{"compound": "ordered Sn0.25Si0.25Ge0.5", "space_group": "R3m, rhombohedral", "method": "PBE", "atomic volume [Å^3/atom]": 26.0}
{"compound": "ordered Ta0.8Nb0.2C", "space_group": "R-3m, rhombohedral", "method": "SevenNet-0 (machine-learned potential)", "atomic volume [Å^3/atom]": 11.3}
{"compound": "PbGe3Se3Te", "space_group": "P4/mmm, tetragonal", "method": "MACE-MPA-0 (machine-learned potential)", "atomic volume [Å^3/atom]": 26.0}
{"compound": "YAlTaNbO8", "space_group": "P2, monoclinic", "method": "r2SCAN", "enthalpy of formation [eV atom⁻¹]": -3.30}